Simulation summary

## bare buckled-dimer Ge(100), p(2×2) cell, following sulfur adsorption to 9.4 × 10¹⁴ cm⁻², reaction S(g) → S(surface), 1.28 nm² surface cell
rev-vdW-DF2//r²SCAN+rVV10 results
remark: r2SCAN+rVV10 missed its lab check on metals; a rebuilt layer, which a real surface needn't reach
mean reaction energy (from zero up to this coverage): -4.02 eV

## diamond(100)-(2×1), with one H on each dimer atom, after replacing 4.0 H per nm² by F, reaction H(surface) + 1/2 F2(g) → F(surface) + 1/2 H2(g), 1.01 nm² cell
HSE06//r²SCAN+rVV10 results
remark: r2SCAN+rVV10 missed its lab check on metals
mean reaction energy (from zero up to this coverage): -2.05 eV

## H-passivated 4H-SiC(0001), one H on each outermost Si, after 4.1 HCl per nm² have been taken up, reaction HCl(g) → HCl(surface, split or whole), 0.98 nm² surface cell
RPBE//r²SCAN+rVV10 results
remark: r2SCAN+rVV10 missed its lab check on metals; a rebuilt layer, which a real surface needn't reach; on the hexagonally stacked one of this polytype's two terraces
mean reaction energy (from zero up to this coverage): -0.22 eV
mean reaction energy (from 3.1 per nm² up to this coverage): -0.39 eV

## molybdenum (211) surface, bare before adsorption, with 1.0 × 10¹⁴ S atoms/cm² adsorbed, reaction S(g) → S(surface), 0.97 nm² surface cell
rev-vdW-DF2//r²SCAN+rVV10 results
remark: r2SCAN+rVV10 missed its lab check; r2SCAN+rVV10's magnetism here may be an artefact
mean reaction energy (from zero up to this coverage): -5.99 eV